First-principles data

* Mg3AlSb2P (C2221, orthorhombic): r2SCAN+rVV10 net spin moment 0.0 μB per atom
* SnGe6As (P-3m1, trigonal): r2SCAN net spin moment 0.0 μB per atom